Formula, Symmetry, System, Functional, Theoretical band gap [eV]
C4H10Cl2N10Zn, C2/c, at 12 GPa, rVV10, 4.09
Ta3NbRu2, "P1, #1", -, OFR2, 0.00